First-principles data

Task: estimate the RPA, on RPBE's structures result for the (001) surface of ZrTaN (space group P4/nmm) (sites: 1).
Answer: adsorption energy of CO in the RPA -0.44 eV

Task: estimate the RPA, on RPBE's structures result for a (111̄)-oriented surface of MoCu₂O₄ (space group C2/c, No. 15) (sites: 1) (remark: relaxed again to a b axis 16% longer than its try's).
Answer: adsorption energy of CO in the RPA -0.33 eV, adsorption energy of H2O in the RPA -0.30 eV and adsorption energy of CO less that of H2O in the RPA -0.03 eV

Q: What does RPA, on RPBE's structures give for a (010)-oriented surface of Ni₂As (space group Cmc2₁, No. 36) (sites: 2)?
A: The adsorption energy of CO in the RPA is -1.14 eV.

Task: estimate the the study of adsorption in the RPA (on RPBE's orbitals and r2SCAN's structures) result for a (100)-oriented surface of SnPdTh (space group F4̄3m, No. 216) (sites: 1).
Answer: adsorption energy of CO in the RPA -0.78 eV

Task: estimate the RPA, on RPBE's structures result for a (010)-oriented surface of GaNi₃CoGe₃ (space group Pmn2₁, No. 31) (sites: 2).
Answer: adsorption energy of CO in the RPA -1.39 eV

Q: What does RPA, on RPBE's structures give for a (001)-oriented surface of Al₆PtPd₂ (space group I4/mcm, No. 140)?
A: The adsorption energy of CO in the RPA is -0.91 eV.

Task: estimate the RPA, on RPBE's structures result for a (010)-oriented surface of nickel bismuthide (space group Cmcm, No. 63).
Answer: adsorption energy of CO in the RPA -0.66 eV and adsorption energy of H less that of CO in the RPA 0.76 eV

Q: What does the study of adsorption in the RPA (on RPBE's orbitals and r2SCAN+rVV10's structures) give for a (001)-oriented surface of Cu₂SrSiS₄ (space group I4̄2m, No. 121) (sites: 1)?
A: The adsorption energy of CO in the RPA is -0.15 eV.